First-principles data

DFT (PBE) predicts that NbScO<sub>4</sub> [P-4m2, tetragonal] (at 2 GPa) (remark: doubtful) has a mean electron mass of 0.63 electron masses.
TPSS predicts that Zr<sub>2</sub>SrBaO<sub>6</sub> [Fm-3m, cubic] has a mean electron mass of 0.47 electron masses.
RPBE gives rock-salt MgS [Fm-3m] (+0.75% biaxial strain in the (111) plane) a mean electron mass of 0.35 electron masses.
DFT (PBE) predicts that Al<sub>2</sub>In<sub>2</sub>HgCdO<sub>8</sub> [Pm, monoclinic] (-2.4% biaxial strain in the (001) plane) has a mean electron mass of 0.19 electron masses.